Computed values

- BaCuInSeS₂ (Cmcm): HSE calculated smallest direct gap 1.13 eV
- KCuS (P6₃/mmc): HSE calculated smallest direct gap 1.73 eV